Simulation summary

r2SCAN+rVV10 run on V_S–H pair near the amorphous HfO2/1L MoS2 heterointerface, 1.5 Å into the monolayer MoS2 from interface 1 (remark: one site in one model; the passivant doesn't stay bonded at the defect; a broken-symmetry spin state; its depth differs with its charge; the same calculation in HSE06 missed its lab check) finished: transition level above valence band of monolayer MoS2 (0/-1) = 1.59 eV
HISS run on S on O's site near the interface of amorphous Al2O3 on monolayer MoS2, 6.6 Å into the amorphous Al2O3 from interface 1, at a site bonded to 3 Al (remark: one site in one model; includes a wider rearrangement of the stack; the same calculation in HSE06 missed its lab check) finished: transition level above valence band of monolayer MoS2 (+2/0) = 0.96 eV